RuCuAl [F-43m], Sn substituting for Al, 1 in 8 by r2SCAN (remark: doubtful: the moment doesn't fit the electron count, so bands are partly filled on this k-mesh) → M_tot per cell 0.898 μB, largest local magnetic moment (spin contribution) 0.233 μB